monoclinic V2TiZr5C4N4 (No. 10) by MACE-MPA-0 (machine-learned potential) -> G_VRH 151.4 GPa, Young's modulus E in the Hill approximation 381.3 GPa, max. Γ phonon freq. (computed cell) 628.1 cm^-1, ΔE_mix vs. R-3m Ti3VC2N2 and R-3m Zr3VC2N2 27.27 meV atom⁻¹